Relaxed structures from a DFT study of P on C's site next to Sc on Si's site in SiC (P63mc)

They can include metastable forms and reference structures, such as a clean host or a free molecule. Learned potentials proposed many of the starting structures, and made any amorphous part.

A periodic cell (C199PScSi199, charge +1, net moment 1 μB), relaxed in DD-r2SCAN (15.1% exact exchange):
400
Lattice="15.3472 0 0 -7.6736 13.291 0 0 0 20.0951" pbc="T T T"
Si 0 0 -0.002
Si 6.138 0.001 0.001
Si 9.208 0 0.001
Si -1.533 2.659 -0.001
Si 1.534 2.659 -0.001
Si 4.605 2.658 0.001
Si 7.673 2.658 0.001
Si 10.743 2.658 0
Si -3.067 5.318 0.001
Si 0 5.317 0
Si 3.068 5.317 0.002
Si 6.139 5.317 0.001
Si 9.208 5.317 0
Si -4.603 7.977 -0.001
Si -1.534 7.975 0
Si 1.534 7.975 0
Si 4.603 7.976 0
Si -6.139 10.633 -0.002
Si -3.07 10.632 -0.001
Si 0 10.631 0.002
Si 3.069 10.631 0
Si 6.139 10.633 -0.002
C 0 0 1.881
C 3.067 -0.001 1.879
C 6.139 0.002 1.887
C 9.208 0.002 1.886
C -1.533 2.659 1.88
C 1.534 2.659 1.881
C 4.606 2.658 1.887
C 7.674 2.659 1.886
C 10.742 2.657 1.885
C -3.067 5.318 1.883
C 0 5.317 1.883
C 3.068 5.317 1.884
C 6.14 5.316 1.886
C 9.207 5.317 1.885
C -4.603 7.977 1.88
C -1.534 7.975 1.883
C 1.534 7.975 1.884
C 4.603 7.976 1.881
C 7.673 7.978 1.878
C -6.139 10.633 1.881
C -3.069 10.632 1.881
C 0 10.632 1.884
C 3.069 10.632 1.881
C 6.139 10.633 1.881
C 4.606 13.29 1.878
Si 0.001 1.771 2.507
Si 3.066 1.77 2.504
Si 6.142 1.774 2.515
Si 9.205 1.774 2.512
Si 12.283 1.769 2.501
Si -1.533 4.431 2.509
Si 1.534 4.43 2.51
Si 4.602 4.432 2.508
Si 7.673 4.428 2.512
Si 10.746 4.433 2.504
Si -3.069 7.09 2.509
Si 0 7.089 2.511
Si 3.069 7.089 2.511
Si 6.139 7.093 2.504
Si 9.208 7.095 2.501
Si -4.605 9.749 2.507
Si -1.535 9.747 2.51
Si 1.535 9.746 2.511
Si 4.605 9.747 2.508
Si 7.673 9.749 2.508
Si -6.14 12.405 2.508
Si -3.073 12.404 2.504
Si 0 12.403 2.508
Si 3.073 12.403 2.504
Si 6.14 12.404 2.508
C 0.001 1.77 4.396
C 3.063 1.768 4.391
C 6.143 1.775 4.417
C 9.206 1.774 4.414
C 12.287 1.766 4.387
C -1.534 4.43 4.4
C 1.534 4.43 4.401
C 4.602 4.432 4.397
C 7.674 4.428 4.414
C 10.746 4.432 4.393
C -3.07 7.09 4.4
C 0 7.089 4.401
C 3.069 7.089 4.401
C 6.139 7.097 4.39
C 9.208 7.1 4.387
C -4.606 9.749 4.396
C -1.536 9.747 4.401
C 1.535 9.747 4.401
C 4.605 9.748 4.397
C 7.673 9.749 4.398
C -6.141 12.404 4.398
C -3.077 12.402 4.391
C 0 12.403 4.397
C 3.076 12.402 4.39
C 6.141 12.404 4.398
Si 0 -0.001 5.018
Si -1.529 2.656 5.013
Si 1.532 2.656 5.016
Si 4.59 2.655 5.004
Si 7.675 2.659 5.046
Si 10.761 2.653 4.99
Si -3.065 5.319 5.015
Si 0.001 5.317 5.02
Si 3.067 5.318 5.021
Si 6.133 5.331 5.003
Si 9.213 5.335 4.99
Si -4.603 7.981 5.013
Si -1.534 7.976 5.02
Si 1.534 7.975 5.021
Si 4.603 7.978 5.017
Si 7.672 7.981 5.014
Si -6.14 10.634 5.018
Si -3.072 10.632 5.016
Si 0 10.631 5.021
Si 3.072 10.63 5.016
Si 6.139 10.633 5.019
Si -4.609 13.289 5.016
Si -1.544 13.281 5.004
Si 1.544 13.28 5.003
Si 4.608 13.287 5.014
C 4.573 2.648 6.877
C 10.785 2.648 6.868
C -1.525 2.654 6.898
C 1.527 2.654 6.9
C -3.066 5.319 6.904
C 0 5.316 6.905
C 3.067 5.317 6.907
C 6.13 5.349 6.877
C 9.22 5.359 6.868
C -4.603 7.986 6.898
C -1.535 7.975 6.905
C 1.534 7.975 6.906
C 4.602 7.982 6.9
C 7.673 7.979 6.902
C -3.077 10.629 6.9
C -0.001 10.631 6.907
C 3.075 10.628 6.9
C 6.139 10.633 6.904
C 9.205 10.633 6.904
C -4.61 13.288 6.902
C -1.56 13.27 6.877
C 1.558 13.268 6.877
C 4.608 13.289 6.902
C 7.672 13.289 6.904
C 7.685 2.665 7.013
Si 9.319 3.609 7.428
Si 7.672 0.756 7.502
Si 1.53 0.884 7.533
Si 4.595 0.881 7.527
Si 10.749 0.878 7.521
Si 13.816 0.883 7.531
Si 0.002 3.544 7.53
Si 3.047 3.544 7.535
Si 12.306 3.546 7.522
Si 6.026 3.608 7.502
Si -1.529 6.206 7.533
Si 1.532 6.204 7.535
Si 4.591 6.221 7.535
Si 7.669 6.212 7.521
Si 10.759 6.227 7.522
Si -3.069 8.863 7.53
Si 0 8.859 7.535
Si 3.069 8.861 7.532
Si 6.136 8.864 7.532
Si 9.207 8.865 7.531
Si -4.609 11.517 7.533
Si -1.547 11.501 7.535
Si 1.544 11.499 7.535
Si 4.605 11.515 7.532
Si 7.672 11.518 7.533
C 7.659 0.623 9.342
C 5.903 3.664 9.342
C 9.567 3.752 9.305
C 1.526 0.882 9.425
C 4.596 0.882 9.42
C 10.735 0.884 9.42
C 13.811 0.882 9.425
Sc 7.729 2.691 9.382
C -0.006 3.547 9.42
C 3.014 3.542 9.424
C 12.325 3.55 9.417
C -1.53 6.206 9.424
C 1.529 6.205 9.424
C 4.579 6.242 9.425
C 7.667 6.197 9.42
C 10.771 6.241 9.417
C -3.071 8.855 9.42
C -0.001 8.855 9.424
C 3.065 8.859 9.422
C 6.135 8.863 9.425
C 9.204 8.862 9.425
C -4.612 11.514 9.425
C -1.565 11.473 9.424
C 1.557 11.478 9.425
C 4.604 11.515 9.425
C 7.67 11.517 9.425
Si 1.511 2.654 10.048
Si 4.549 2.663 10.036
Si -3.055 5.325 10.047
Si 0.001 5.317 10.046
Si 3.059 5.318 10.043
Si 6.095 5.343 10.041
Si -1.534 7.975 10.046
Si 1.533 7.974 10.045
Si 4.592 7.991 10.048
Si 7.666 7.984 10.048
Si -3.085 10.615 10.048
Si -0.004 10.623 10.043
Si 3.077 10.614 10.048
Si 6.139 10.633 10.048
Si 9.202 10.635 10.048
Si -1.559 13.241 10.036
Si 1.536 13.24 10.041
Si -4.614 13.286 10.045
Si 4.609 13.281 10.048
Si 7.672 13.285 10.048
Si -1.509 2.649 10.051
Si 10.833 2.634 10.07
Si 9.232 5.407 10.07
Si -4.6 8.002 10.051
P 7.687 2.666 11.805
C -1.516 2.658 11.933
C 1.515 2.658 11.932
C 4.546 2.659 11.931
C 10.806 2.657 11.943
C -3.066 5.319 11.931
C -0.001 5.318 11.93
C 3.064 5.318 11.931
C 6.107 5.365 11.934
C 9.238 5.372 11.943
C -4.596 7.991 11.933
C -1.534 7.974 11.93
C 1.532 7.973 11.93
C 4.593 7.99 11.933
C 7.671 7.982 11.934
C -3.08 10.616 11.932
C -0.002 10.628 11.931
C 3.077 10.616 11.933
C 6.137 10.632 11.933
C 9.205 10.632 11.933
C -1.564 13.241 11.931
C 1.561 13.24 11.934
C -4.613 13.286 11.933
C 4.609 13.286 11.934
C 7.672 13.289 11.933
Si 5.96 1.669 12.611
Si 9.388 1.663 12.628
Si 0.002 1.768 12.568
Si 3.029 1.77 12.564
Si 12.325 1.765 12.574
Si -1.528 4.431 12.563
Si 1.53 4.431 12.561
Si 4.591 4.435 12.57
Si 10.758 4.439 12.576
Si 7.669 4.641 12.628
Si -3.066 7.094 12.563
Si 0 7.089 12.56
Si 3.065 7.091 12.561
Si 6.116 7.124 12.566
Si 9.226 7.134 12.574
Si -1.537 9.743 12.561
Si 1.534 9.742 12.561
Si 4.604 9.747 12.567
Si -4.607 9.751 12.568
Si 7.671 9.754 12.563
Si -6.145 12.402 12.563
Si -3.092 12.371 12.564
Si -0.003 12.392 12.57
Si 3.089 12.368 12.566
Si 6.143 12.4 12.563
C -0.001 7.088 14.45
C 0 1.771 14.455
C 3.061 1.771 14.454
C 6.115 1.759 14.472
C 9.237 1.756 14.483
C 12.288 1.77 14.459
C -1.535 4.43 14.452
C 1.534 4.43 14.451
C 4.604 4.43 14.459
C 10.742 4.43 14.46
C 7.674 4.463 14.483
C -3.07 7.089 14.452
C 3.068 7.089 14.452
C 6.135 7.097 14.456
C 9.211 7.099 14.459
C -4.606 9.748 14.455
C -1.536 9.746 14.451
C 1.534 9.746 14.452
C 4.604 9.747 14.455
C 7.673 9.749 14.452
C -6.141 12.404 14.452
C -3.075 12.399 14.454
C 0 12.406 14.459
C 3.075 12.398 14.456
C 6.14 12.403 14.452
Si 0 -0.001 15.076
Si -1.528 2.659 15.08
Si 1.531 2.659 15.078
Si 4.588 2.661 15.089
Si 7.674 2.659 15.055
Si 10.761 2.66 15.095
Si -3.065 5.319 15.078
Si 0 5.318 15.074
Si 3.065 5.318 15.076
Si 6.126 5.331 15.094
Si 9.218 5.332 15.095
Si -4.6 7.98 15.08
Si -1.534 7.975 15.074
Si 1.533 7.974 15.073
Si 4.599 7.978 15.078
Si 7.671 7.981 15.079
Si -6.14 10.634 15.076
Si -3.071 10.629 15.078
Si -0.001 10.629 15.076
Si 3.07 10.627 15.078
Si 6.138 10.633 15.076
Si -4.609 13.289 15.076
Si -1.541 13.276 15.089
Si 1.541 13.273 15.094
Si 4.609 13.286 15.079
C 7.674 2.659 16.944
C 0 0 16.957
C 3.068 0 16.958
C 12.278 -0.001 16.959
C -1.533 2.66 16.96
C 1.534 2.659 16.959
C 4.6 2.659 16.965
C 10.748 2.66 16.968
C -3.068 5.318 16.959
C 0 5.317 16.956
C 3.068 5.317 16.959
C 6.135 5.32 16.968
C 9.212 5.321 16.968
C -4.603 7.976 16.96
C -1.535 7.975 16.956
C 1.534 7.974 16.956
C 4.602 7.975 16.96
C 7.673 7.976 16.959
C -6.14 10.633 16.957
C -3.069 10.632 16.959
C 0 10.632 16.959
C 3.068 10.631 16.96
C 6.139 10.633 16.957
C -1.536 13.288 16.965
C 1.536 13.286 16.968
Si 1.534 0.886 17.586
Si 4.602 0.885 17.589
Si 7.673 0.886 17.586
Si 10.745 0.884 17.591
Si 13.814 0.886 17.586
Si 0.001 3.546 17.587
Si 3.066 3.546 17.591
Si 6.138 3.545 17.586
Si 9.208 3.545 17.586
Si 12.282 3.547 17.592
Si -1.533 6.204 17.586
Si 1.533 6.203 17.586
Si 4.6 6.205 17.592
Si 7.673 6.206 17.591
Si 10.747 6.205 17.592
Si -3.068 8.861 17.587
Si 0 8.86 17.586
Si 3.067 8.86 17.587
Si 6.137 8.862 17.587
Si 9.209 8.862 17.586
Si -4.605 11.518 17.586
Si -1.535 11.516 17.591
Si 1.534 11.514 17.592
Si 4.604 11.517 17.587
Si 7.673 11.519 17.586
C 1.534 0.887 19.474
C 4.604 0.886 19.476
C 7.673 0.888 19.475
C 10.744 0.886 19.477
C 13.813 0.887 19.474
C 0 3.546 19.474
C 3.069 3.545 19.478
C 6.14 3.544 19.475
C 9.207 3.544 19.475
C 12.279 3.546 19.479
C -1.534 6.203 19.475
C 1.534 6.203 19.475
C 4.603 6.203 19.479
C 7.673 6.204 19.477
C 10.744 6.203 19.479
C -3.068 8.861 19.474
C 0 8.861 19.475
C 3.068 8.86 19.475
C 6.138 8.861 19.474
C 9.209 8.861 19.474
C -4.604 11.519 19.474
C -1.534 11.519 19.478
C 1.534 11.518 19.479
C 4.604 11.518 19.474
C 7.673 11.519 19.474
Si 3.068 -0.001 20.093
Si 12.279 -0.001 20.092
Si 7.673 7.977 20.092

A periodic cell (C199PScSi199), relaxed in DD-r2SCAN (15.1% exact exchange):
400
Lattice="15.3472 0 0 -7.6736 13.291 0 0 0 20.0951" pbc="T T T"
Si -0.001 0 -0.002
Si 6.138 0.001 0.002
Si 9.208 0.001 0.002
Si -1.534 2.659 0
Si 1.533 2.659 0
Si 4.604 2.658 0.002
Si 7.673 2.659 0.002
Si 10.742 2.658 0.002
Si -3.068 5.318 0.002
Si -0.001 5.317 0.001
Si 3.067 5.318 0.002
Si 6.139 5.316 0.002
Si 9.207 5.316 0.002
Si -4.604 7.976 -0.001
Si -1.535 7.975 0.001
Si 1.534 7.975 0.001
Si 4.602 7.976 -0.001
Si -6.139 10.633 -0.002
Si -3.07 10.632 -0.001
Si -0.001 10.632 0.002
Si 3.069 10.632 0
Si 6.138 10.633 -0.002
C -0.001 0 1.88
C 3.067 -0.001 1.878
C 6.138 0.002 1.886
C 9.208 0.002 1.886
C 12.279 -0.001 1.878
C -1.534 2.659 1.881
C 1.533 2.659 1.881
C 4.605 2.658 1.886
C 7.673 2.659 1.886
C 10.741 2.658 1.886
C -3.069 5.318 1.883
C -0.001 5.317 1.884
C 3.068 5.318 1.883
C 6.14 5.316 1.886
C 9.206 5.316 1.886
C -4.604 7.976 1.881
C -1.535 7.975 1.884
C 1.534 7.975 1.884
C 4.602 7.976 1.881
C 7.673 7.977 1.878
C -6.14 10.633 1.88
C -3.07 10.632 1.881
C -0.001 10.632 1.883
C 3.069 10.632 1.881
C 6.139 10.633 1.88
Si -0.001 1.772 2.509
Si 3.066 1.77 2.505
Si 6.142 1.775 2.518
Si 9.204 1.775 2.518
Si 12.281 1.77 2.505
Si -1.535 4.431 2.512
Si 1.534 4.431 2.512
Si 4.602 4.432 2.51
Si 7.673 4.427 2.518
Si 10.745 4.432 2.51
Si -3.07 7.089 2.512
Si -0.001 7.089 2.513
Si 3.069 7.089 2.512
Si 6.139 7.093 2.505
Si 9.207 7.093 2.505
Si -4.606 9.748 2.509
Si -1.536 9.747 2.512
Si 1.534 9.747 2.512
Si 4.604 9.748 2.509
Si 7.673 9.748 2.509
Si -6.14 12.405 2.509
Si -3.074 12.404 2.505
Si -0.001 12.403 2.51
Si 3.073 12.404 2.505
Si 6.139 12.405 2.509
C -0.001 1.77 4.396
C 3.062 1.768 4.389
C 6.142 1.775 4.416
C 9.204 1.775 4.416
C 12.285 1.768 4.389
C -1.535 4.43 4.401
C 1.534 4.43 4.401
C 4.601 4.432 4.396
C 7.673 4.427 4.416
C 10.745 4.432 4.396
C -3.07 7.09 4.401
C -0.001 7.089 4.402
C 3.069 7.09 4.401
C 6.139 7.098 4.389
C 9.207 7.098 4.389
C -4.607 9.748 4.396
C -1.536 9.747 4.401
C 1.535 9.747 4.401
C 4.605 9.748 4.396
C 7.673 9.75 4.398
C -6.141 12.404 4.398
C -3.078 12.401 4.389
C -0.001 12.403 4.396
C 3.077 12.401 4.389
C 6.14 12.404 4.398
Si -0.001 -0.001 5.02
Si -1.532 2.656 5.018
Si 1.531 2.656 5.018
Si 4.59 2.655 5.006
Si 10.756 2.655 5.006
Si -3.069 5.317 5.023
Si -0.001 5.317 5.023
Si 3.068 5.317 5.023
Si 6.135 5.331 5.006
Si 9.211 5.331 5.006
Si -4.605 7.979 5.018
Si -1.535 7.975 5.023
Si 1.534 7.975 5.023
Si 4.604 7.979 5.018
Si 7.673 7.98 5.017
Si -6.14 10.634 5.02
Si -3.073 10.632 5.018
Si -0.001 10.632 5.023
Si 3.072 10.632 5.018
Si 6.139 10.634 5.02
Si -4.609 13.289 5.017
Si -1.546 13.281 5.006
Si 1.544 13.281 5.006
Si 4.608 13.289 5.017
Si 7.673 2.659 5.066
C 4.568 2.649 6.874
C 10.778 2.649 6.874
C -1.527 2.655 6.899
C 1.526 2.655 6.899
C -3.068 5.318 6.908
C -0.001 5.317 6.906
C 3.067 5.318 6.908
C 6.129 5.353 6.874
C 9.217 5.353 6.874
C -4.603 7.984 6.899
C -1.535 7.975 6.906
C 1.534 7.975 6.906
C 4.602 7.984 6.899
C 7.673 7.98 6.902
C -6.141 10.634 6.904
C -3.077 10.628 6.899
C -0.001 10.631 6.908
C 3.076 10.628 6.899
C 6.14 10.634 6.904
C -7.674 13.289 6.904
C -4.609 13.289 6.902
C -1.562 13.265 6.874
C 1.561 13.265 6.874
C 4.608 13.289 6.902
C 7.673 2.659 7.011
Si 7.673 0.753 7.502
Si 1.531 0.885 7.533
Si 4.598 0.883 7.526
Si 10.748 0.883 7.526
Si 13.815 0.885 7.533
Si -0.001 3.543 7.533
Si 3.047 3.544 7.537
Si 12.299 3.544 7.537
Si 6.023 3.611 7.502
Si 9.323 3.611 7.502
Si -1.533 6.204 7.536
Si 1.532 6.204 7.536
Si 4.594 6.222 7.537
Si 7.673 6.209 7.526
Si 10.752 6.222 7.537
Si -3.071 8.862 7.533
Si -0.001 8.859 7.536
Si 3.07 8.862 7.533
Si 6.138 8.864 7.533
Si 9.208 8.864 7.533
Si -4.607 11.517 7.533
Si -1.547 11.501 7.537
Si 1.546 11.501 7.537
Si 4.606 11.517 7.533
Si 7.673 11.519 7.534
C 7.673 0.583 9.332
C 5.876 3.696 9.332
C 9.47 3.696 9.332
C 1.53 0.884 9.425
C 4.605 0.887 9.42
C 10.741 0.887 9.42
C 13.816 0.884 9.425
Sc 7.673 2.659 9.383
C 0 3.547 9.422
C 3.01 3.543 9.426
C 12.336 3.543 9.426
C -1.53 6.206 9.425
C 1.529 6.206 9.425
C 7.673 6.201 9.42
C 4.576 6.255 9.426
C 10.77 6.255 9.426
C -3.068 8.86 9.422
C -0.001 8.855 9.425
C 3.067 8.86 9.422
C 6.138 8.866 9.425
C 9.208 8.866 9.425
C -4.609 11.517 9.425
C -1.566 11.469 9.426
C 1.565 11.469 9.426
C 4.608 11.517 9.425
C 7.673 11.519 9.425
Si 3.067 -0.001 10.043
Si 12.279 -0.001 10.043
Si -1.512 2.657 10.047
Si 1.511 2.657 10.047
Si 4.551 2.676 10.033
Si 10.795 2.676 10.033
Si -3.062 5.321 10.041
Si 0 5.317 10.044
Si 3.061 5.321 10.041
Si 6.097 5.354 10.033
Si 9.249 5.354 10.033
Si -4.594 7.996 10.047
Si -1.535 7.975 10.044
Si 1.534 7.975 10.044
Si 4.593 7.996 10.047
Si 7.673 7.977 10.043
Si -3.083 10.614 10.047
Si -0.001 10.624 10.041
Si 3.082 10.614 10.047
Si 6.141 10.635 10.046
Si 9.205 10.635 10.046
Si -1.547 13.237 10.033
Si 1.546 13.237 10.033
Si 7.673 13.288 10.046
P 7.673 2.659 11.81
C -0.001 -0.001 11.933
C -1.515 2.658 11.933
C 1.514 2.658 11.933
C 4.543 2.66 11.932
C 10.803 2.66 11.932
C -3.066 5.319 11.931
C 0 5.318 11.93
C 3.065 5.319 11.931
C 6.107 5.368 11.932
C 9.239 5.368 11.932
C -4.595 7.993 11.933
C -1.534 7.974 11.93
C 1.533 7.974 11.93
C 4.594 7.993 11.933
C 7.673 7.983 11.933
C -6.14 10.634 11.933
C -3.08 10.616 11.933
C -0.001 10.629 11.931
C 3.079 10.616 11.933
C 6.139 10.634 11.933
C -1.564 13.239 11.932
C 1.563 13.239 11.932
C -4.611 13.288 11.933
C 4.61 13.288 11.933
Si 5.959 1.669 12.615
Si 9.387 1.669 12.615
Si -0.001 1.77 12.566
Si 3.029 1.772 12.562
Si 12.317 1.772 12.562
Si -1.531 4.431 12.559
Si 1.53 4.431 12.559
Si 4.594 4.436 12.566
Si 10.752 4.436 12.566
Si 7.673 4.637 12.615
Si -3.067 7.092 12.559
Si -0.001 7.089 12.557
Si 3.066 7.092 12.559
Si 6.119 7.124 12.562
Si 9.227 7.124 12.562
Si -4.607 9.748 12.566
Si -1.537 9.743 12.559
Si 1.536 9.743 12.559
Si 4.606 9.748 12.566
Si 7.673 9.752 12.56
Si -6.144 12.403 12.56
Si -3.091 12.371 12.562
Si -0.001 12.395 12.566
Si 3.089 12.371 12.562
Si 6.143 12.403 12.56
C -0.001 7.089 14.449
C -0.001 1.771 14.456
C 3.06 1.771 14.455
C 6.11 1.756 14.479
C 9.236 1.756 14.479
C 12.287 1.771 14.455
C -1.535 4.431 14.451
C 1.534 4.431 14.451
C 4.604 4.43 14.458
C 10.742 4.43 14.458
C 7.673 4.463 14.479
C -3.07 7.09 14.451
C 3.069 7.09 14.451
C 6.135 7.098 14.455
C 9.211 7.098 14.455
C -4.606 9.748 14.456
C -1.536 9.747 14.451
C 1.535 9.747 14.451
C 4.605 9.748 14.456
C 7.673 9.749 14.452
C -6.141 12.404 14.452
C -3.076 12.398 14.455
C -0.001 12.406 14.458
C 3.075 12.398 14.455
C 6.14 12.404 14.452
Si 7.673 2.659 15.049
Si -0.001 -0.001 15.074
Si -1.531 2.66 15.076
Si 1.53 2.66 15.076
Si 4.587 2.66 15.089
Si 10.759 2.66 15.089
Si -3.067 5.318 15.074
Si -0.001 5.318 15.071
Si 3.066 5.318 15.074
Si 6.128 5.331 15.089
Si 9.218 5.331 15.089
Si -4.602 7.978 15.076
Si -1.534 7.975 15.071
Si 1.533 7.975 15.071
Si 4.601 7.978 15.076
Si 7.673 7.98 15.075
Si -6.14 10.634 15.074
Si -3.071 10.629 15.076
Si -0.001 10.63 15.074
Si 3.07 10.629 15.076
Si 6.139 10.634 15.074
Si -4.609 13.289 15.075
Si -1.542 13.276 15.089
Si 1.541 13.276 15.089
Si 4.608 13.289 15.075
C 7.673 2.659 16.942
C -0.001 0 16.957
C 3.068 0 16.958
C 12.278 0 16.958
C -1.534 2.66 16.959
C 1.533 2.66 16.959
C 4.599 2.66 16.966
C 10.748 2.66 16.966
C -3.069 5.318 16.958
C -0.001 5.317 16.956
C 3.068 5.318 16.958
C 6.135 5.32 16.966
C 9.211 5.32 16.966
C -4.603 7.975 16.959
C -1.535 7.975 16.956
C 1.534 7.975 16.956
C 4.602 7.975 16.959
C 7.673 7.976 16.958
C -6.14 10.633 16.957
C -3.069 10.632 16.959
C -0.001 10.632 16.958
C 3.068 10.632 16.959
C 6.139 10.633 16.957
C -1.537 13.286 16.966
C 1.535 13.286 16.966
Si 1.533 0.887 17.585
Si 4.602 0.885 17.589
Si 7.673 0.886 17.584
Si 10.745 0.885 17.589
Si 13.813 0.887 17.585
Si -0.001 3.546 17.586
Si 3.066 3.547 17.591
Si 6.138 3.545 17.584
Si 9.208 3.545 17.584
Si 12.28 3.547 17.591
Si -1.534 6.204 17.585
Si 1.533 6.204 17.585
Si 4.6 6.205 17.591
Si 7.673 6.205 17.589
Si 10.746 6.205 17.591
Si -3.069 8.86 17.586
Si -0.001 8.86 17.585
Si 3.067 8.86 17.586
Si 6.137 8.862 17.585
Si 9.209 8.862 17.585
Si -4.605 11.518 17.585
Si -1.535 11.515 17.591
Si 1.534 11.515 17.591
Si 4.604 11.518 17.585
Si 7.673 11.519 17.585
C 1.534 0.887 19.473
C 4.603 0.886 19.476
C 7.673 0.888 19.474
C 10.743 0.886 19.476
C 13.812 0.887 19.473
C -0.001 3.546 19.474
C 3.069 3.546 19.478
C 6.14 3.544 19.474
C 9.206 3.544 19.474
C 12.278 3.546 19.478
C -1.535 6.203 19.474
C 1.534 6.203 19.474
C 4.603 6.203 19.478
C 7.673 6.204 19.476
C 10.743 6.203 19.478
C -3.069 8.86 19.474
C -0.001 8.86 19.474
C 3.068 8.86 19.474
C 6.138 8.861 19.473
C 9.209 8.861 19.473
C -4.604 11.519 19.473
C -1.535 11.519 19.478
C 1.534 11.519 19.478
C 4.603 11.519 19.473
C 7.673 11.519 19.473
Si 3.067 0 20.093
Si 12.279 -0.001 20.093
Si 7.673 7.977 20.093
